Calculated properties

r2SCAN meta-GGA predicts that SrMg3Ga (P21/m) has a states at the Fermi level of 0.47 per eV per atom.
r2SCAN meta-GGA predicts that Li2YPuS4 (P2/m, #10) has an electron density of states mass of 11 m_e, an effective density of conduction states at 300 K of 9.3e+20 per cm³, a distance to the next conduction band of its spin of 0.12 eV, a distance to the conduction bottom of the other spin of 0.60 eV, a hole mass of 1.1 m_e and a hole density of states mass of 1.7 m_e.
HSE06 hybrid DFT gives BiCuSe2 (Pnma, #62) a theoretical band gap of 1.00 eV.
r2SCAN meta-GGA gives V2WRu (P4/mmm, #123) a states at the Fermi level per eV per atom of its element (V 3d) of 0.52, a states at the Fermi level per eV per atom of its element (W 5d) of 0.30 and a states at the Fermi level per eV per atom of its element (Ru 4d) of 0.30.